First-principles data

TeF₅⁻ (aq), distorted square-pyramidal geometry, singlet state | ωB97M-V/SMD//B3LYP-D4 with no outer waters | smallest Wiberg bond order among the Te–F bonds: 0.47 | maximum Te–F Wiberg bond index: 0.55